First-principles data

r2SCAN+rVV10 predicts that tetragonal Hf3Ir5B2 (P4/mbm, #127) has a net spin moment of 0.00 μ_B/atom. r2SCAN gives Sn2Ta2O7 (Fd-3m) a net spin moment of 0.00 μ_B/atom. r2SCAN predicts that PbFCl-type yttrium fluorosulfide has a net spin moment of 0.00 μ_B/atom. r2SCAN predicts that Mg4CdSe5 (P3m1) has a net spin moment of 0.00 μ_B/atom. r2SCAN+rVV10 gives monoclinic Nb2S3 (P2_1/m, #11) a net spin moment of 0.00 μ_B/atom. r2SCAN predicts that hexagonal WCo3 (P-6m2, #187) has a net spin moment of 0.00 μ_B/atom. r2SCAN predicts that monoclinic In24CrSi23O72 (C2, #5) (remark: the magnetic order is undecided) has a net spin moment of 0.02 μ_B/atom. r2SCAN gives orthorhombic LaY15Pt16P16 (Fmm2, #42) a net spin moment of 0.00 μ_B/atom. r2SCAN gives orthorhombic gadolinium manganite (GdMnO3) (Pnma, #62) a net spin moment of 0.60 μ_B/atom. rev-vdW-DF2 predicts that K2AuZn (R3m) has a net spin moment of 0.00 μ_B/atom. r2SCAN+rVV10 predicts that tetragonal CaZrBi (I4/mmm, #139) has a net spin moment of 0.00 μ_B/atom. r2SCAN+rVV10 predicts that triclinic Bi24PdSb7S48 (P1, #1) (remark: the magnetic order is undecided) has a net spin moment of 0.01 μ_B/atom. PBEsol predicts that orthorhombic La2SnS5 (Pbam, #55) has a net spin moment of 0.00 μ_B/atom. r2SCAN predicts that cubic AcNi2 (Fd-3m, #227) has a net spin moment of 0.00 μ_B/atom. r2SCAN predicts that tetragonal Ce2SnO2 (I4/mmm, #139) has a net spin moment of 0.00 μ_B/atom. r2SCAN predicts that orthorhombic Ba3AlAs3 (Cmce, #64) has a net spin moment of 0.00 μ_B/atom.